LiNaH4O2BrI in #6 by DD-r²SCANH => calculated direct band gap 6.589 eV
As2Se3 in #12, [100] axis strained uniaxially by +1.5% by vdW-DF3-opt2 => calculated direct band gap 0.664 eV [measured: unstrained As2Se3 (phase not stated): smallest direct gap 2.2 eV (single crystal, optical absorption and photoconduction)]
AlGa5As4Sb2 in #25, same cell size and shape as Ga5AlP4Sb2 by DFT-HSE06 => calculated direct band gap 1.093 eV
Al5P2AsN2 in #119, 3 GPa by DD-PBE0 => calculated direct band gap 2.552 eV
WY6O12 in #148, [0001] axis strained uniaxially by -1.2% by DFT-PBEsol => calculated direct band gap 3.139 eV
Ga2Mg3O6 in #160, -0.8% equibiaxial strain in (0001) by DFT (LDA) => calculated direct band gap 2.769 eV
NaBC in #194 by DFT-HSE06 => calculated direct band gap 1.819 eV
PbSnTeSe in P21/m, +3.6% shear strain between [100] and [010] by TASK => calculated direct band gap 0.794 eV
Al5As3Sb2 in #44, +2% equibiaxial strain in (001) by WC => calculated direct band gap 0.769 eV
low-pressure Mg3BN3, 4 GPa by SCAN0 => calculated direct band gap 3.554 eV
Zn3CdSe2Te2 in #160, [11-20] axis strained uniaxially by +2.25% by DFT-HSE06 => calculated direct band gap 0.838 eV, energy difference ΔE with respect to the unstrained lattice 2.472 meV/atom, tension-positive uniaxial stress 1.267 GPa
AlGa4BN6 in #146, 4 GPa by DFT-HSE06 => calculated direct band gap 4.235 eV